CdIn₂SnSb₄ (space group I4̄2m) by r²SCAN+rVV10, Reuss's bound at 300 K => bulk modulus (Reuss bound) at 300 K calculated with r²SCAN 44.4 GPa